Computed values

| Formula | Space group | System | Method | Remark | Result |
|---|---|---|---|---|---|
| triclinic In2HgCdF10 | P-1, no. 2 | - | SevenNet-0 (machine-learned potential) | - | bulk modulus B 25 GPa |
| trigonal Mo4NbZr | P-3m1, no. 164 | constrained to the WNbMo4 lattice | DFT-HSE06 | - | calculated energy band gap 0.00 eV |
| tetragonal Al3Ru2 | I4/mmm, no. 139 | - | AM05 | - | mean atomic volume 13.4 Å^3/atom |
| rhombohedral Mg3Sb2O8 | R-3m, no. 166 | - | DFT-r2SCAN | without LO-TO splitting | highest Γ-point phonon frequency 768 1/cm |
| orthorhombic ordered Fe2Sb0.5As0.5 | Imma, no. 74 | - | SCAN+rVV10 | - | net magnetic moment μ 1.78 Bohr magnetons per atom |
| ScO2 | C2/m | -1.5% uniaxial strain along [100] | r²SCAN0 | - | calculated direct gap Eg,dir 6.511 eV |
| Mg3Zn2O5 | R-3m | -1.6% biaxial strain in the (0001) plane | PET-OMAD-S (machine-learned potential) | - | mean atomic volume 9.3 Å^3/atom |
| orthorhombic InTl4P3S3 | Pmm2, no. 25 | - | PET-OMat-S (machine-learned potential) | - | heat of formation 0.01 eV/atom |
| GaAlInB2N5 | Cm | -2.4% biaxial strain in the (001) plane, other dimensions held | DFT-PBEsol | without LO-TO splitting | highest Γ-point phonon frequency 1051 1/cm |
| cubic Bi3Li12Sb | Pm-3m, no. 221 | - | DFT (LDA) | - | bulk modulus B 34 GPa |
| tetragonal NbTaZr2Ge2 | P-4m2, no. 115 | - | DFT-PBEsol | - | heat of formation -0.72 eV/atom |
| CuNi3In4 | Im-3m | - | MACE-MPA-0 (machine-learned potential) | - | isotropic aggregate VP 3.970 km/s; isotropic aggregate VS 1.724 km/s; Debye temperature derived from elastic moduli 230.3 K |
| hexagonal Rh5Mg | P-62m, no. 189 | - | DFT-r2SCAN | - | a-axis length 4.718 Å; c-axis lattice parameter 4.381 Å; density ρ 10.60 g/cm³; nearest-neighbor distance averaged over all atoms 2.691 Å; min. Rh–1NN distance 2.684 Å; first-shell Rh bond distance (max.) 2.798 Å |
| tetragonal SnY2CaC | P4/mmm, no. 123 | - | rSCAN | - | mean density of states in a window of roughly ±0.2 eV centred on EF 0.102 states/eV per atom |
| hexagonal Ti2Si | P63/mmc, no. 194 | - | DFT-HSE06 | - | calculated energy band gap 0.00 eV |
| tetragonal Zr3La6O2 | I4/mmm, no. 139 | - | DFT-r2SCAN | - | lowest zone-center optical phonon frequency (negative if imaginary) -34.68 1/cm |
| monoclinic Zn2CdRbCsO4 | Cm, no. 8 | - | AM05 | - | calculated direct gap Eg,dir 1.324 eV |
| tetragonal Ni4W | I4/m, no. 87 | under uniaxial strain of +2% in the [100] direction, other dimensions fixed | DFT-r2SCAN | - | mean density of states in a window of roughly ±0.2 eV centred on EF 0.881 states/eV per atom; E_strain 4.955 meV/atom; uniaxial stress σ (positive in tension) 6.870 GPa |
| orthorhombic InBiS3 | Cmc21, no. 36 | - | HSE06+D3(BJ) | - | heat of formation -0.61 eV/atom |
| tetragonal Ni2PtMn | P4/mmm, no. 123 | - | DFT-PBEsol | - | net magnetic moment μ 1.15 Bohr magnetons per atom |
| Hg3ZnSe2Te2 | Amm2 | - | DFT-PBEsol | - | lowest zone-center optical phonon frequency (negative if imaginary) 15.89 1/cm |
| CaSe2 | I4/mcm | - | DFT-HSE06 | - | calculated energy band gap 1.30 eV |
| trigonal ZnLiRbF6 | P312, no. 149 | uniaxial strain ε = +1.5% along [0001] | DFT-r2SCAN | - | mean atomic volume 15.5 Å^3/atom |
| rhombohedral Al5Ga2As2Sb5 | R3m, no. 160 | uniaxial strain ε = +2.4% along [0001] | DFT-HSE06 | - | mean atomic volume 27.8 Å^3/atom |